{"compound": "MgHf2Ni9", "space_group": "R-3m", "system": "(0001) surface", "method": "r²SCAN", "DFT-r2SCAN adsorption energy of atomic sulfur [eV]": -2.76}
{"compound": "Hf5Sb2V", "space_group": "I4/mcm", "method": "r²SCAN", "ρ_calc [g/cm³]": 11.72, "decomposition energy (negative if stable) [meV atom⁻¹]": -10, "crystal binding energy relative to isolated atoms [eV per atom]": 5.63, "density of states at the Fermi level [per eV per atom]": 0.78}